According to DFT-HSE06, the V_O–H_i center in monoclinic hafnium dioxide (P21/c, No. 14) (O site with Hf coordination number 4 and average bond distance 2.20 Å, supercell moment 1 μB for charge 0, 0 μB for charge -1, metastable atomic arrangement for charge 0) (remark: one charge is never the lowest (negative U); such energies were too low in their lab check) has an E_abs for electron photoemission to the conduction band from q = -1 (vertical) of 2.57 eV. According to DFT-HSE06, Pt on Zr's site in monoclinic ZrO2 (P21/c) (net spin 1 μB at charge +1 and 0 μB at charge 0) (remark: the host also self-traps holes; such energies were too low in their lab check) has an optical ionization energy (vertical) for hole detrapping from charge +1 of 1.89 eV.